Simulation summary

Compound  Space group  Case  Functional  Remark  Result
cubic Al3Sc (scandium trialuminide)  No. 221  Ru solute atom at an Sc lattice site, coherent TB on (111),, a mirror twin, relative to its site in the bulk  RPBE on rescaled r2SCAN geometries (VASP)  not checked against measurements; the reference site may not be converged; a lower structure may be missing  site energy at 0.0 Å from the fault center with 12 Al neighbors -0.033 eV; site energy at 2.3 Å from the fault center with 12 Al neighbors -0.231 eV
InAs  F-43m  Mn on In's site at the intrinsic stacking fault on (111), charge -1, relative to its site in the bulk on the polar fault's lower-energy side  HSE06 on r2SCAN geometries (VASP)  not checked against measurements; uncertain by about 0.005 eV from the potential step across the fault  relative energy of the site with local hexagonal stacking 0.4 Å from the fault midplane on the cation-face side 0.010 eV; E_site (hexagonal stacking, 3.1 Å from the fault midplane toward the anion face) -0.004 eV